DFT results

Formula & Symmetry & Theory & Polycrystalline longitudinal elastic wave velocity v$_l$ [km s⁻¹] & Speed of sound (shear waves, polycrystal) [km s⁻¹] & Θ$_D$ (elastic) [K] \\
\hline
In3BP3Sb & Amm2 & GGA-PBEsol & 4.822 & 2.665 & 309.4 \\